Calculated properties

- Ga$_{2}$SbTeSe$_{3}$ in Cm: PBEsol (remark: doubtful: the cell and its end members may not have kept one structure) energy of mixing ΔE$_{mix}$ (reference states: Ga$_{2}$SbSe$_{4}$ and Ga$_{2}$SbTe$_{4}$, both in space group I4/m) -4.554 meV atom⁻¹